DFT results

1. Zr₅Pt₃ intermetallic (P6₃/mcm): DFT (r2SCAN) net magnetic moment μ 0.00 μ_B/atom
2. Cu₃NbTe₃S (R3m): r2SCAN+rVV10 net magnetic moment μ 0.00 μ_B/atom
3. cesium zinc hydride CsZnH₃ (P6₃/mmc): DFT (r2SCAN) net magnetic moment μ 0.00 μ_B/atom
4. KBaMo2O6 (F-43m): PBE+U net magnetic moment μ 0.00 μ_B/atom